dangling bond on a Si atom bonded to three N, with Br added, near the interface of Si3N4 on the polar orientations of GaN, 1.0 Å into the amorphous Si3N4 from interface 2, the N face, (000-1), of GaN against Si3N4 by HSE06 (remark: one site in one model; a lower structure may be missing; the defect moves or rebonds away from this site; this method missed its lab check) → transition level above valence band of GaN (+1/0) 1.72 eV
V_Ga near the HfO2/GaN(0001) interface, 3.5 Å into the GaN from interface 1, the Ga face, (0001), of GaN against HfO2, at a site bonded to 4 N by r2SCAN (remark: one site in one model; a metastable level in HSE06; a broken-symmetry spin state; the same calculation in HSE06 missed its lab check) → transition level above valence band of GaN (0/-1) 0.39 eV
V_O–F complex near the SiO2/polar GaN interface, 1.4 Å into the amorphous SiO2 from interface 2, the N face, (000-1), of GaN against SiO2 by TASK (remark: one site in one model; its depth differs with its charge; the same calculation in HSE06 missed its lab check) → transition level above valence band of GaN (+1/-1) 2.80 eV
Ga vacancy with added 2 H near the interface of pseudomorphic Al0.25Ga0.75N on GaN(0001), 4.2 Å into the Al0.25Ga0.75N from interface 1, the Ga face, (0001), of GaN against Al0.25Ga0.75N by TASK (remark: one site in one model; the same calculation in HSE06 missed its lab check) → transition level above valence band of GaN (0/-1) 0.67 eV
oxygen vacancy (V_O) in the vicinity of the Al2SiO5/GaN(0001) interface, 4.0 Å into the amorphous Al2SiO5 from interface 1, the Ga face, (0001), of GaN against Al2SiO5, at a site bonded to 2 Al + 1 Si by TASK (remark: one site in one model; a metastable level in HSE06; a nearby site is lower; a lower state of another sort isn't counted; includes a wider rearrangement of the stack; a lower structure may be missing; the same calculation in HSE06 missed its lab check) → transition level above valence band of GaN (+2/+1) 2.76 eV
O vacancy with added H near the Al2O3/GaN(0001) interface, 4.8 Å into the amorphous Al2O3 from interface 1, the Ga face, (0001), of GaN against Al2O3 by HISS (remark: one site in one model; a metastable level in HSE06; includes a wider rearrangement of the stack; the same calculation in HSE06 missed its lab check) → transition level above valence band of GaN (0/-1) 3.43 eV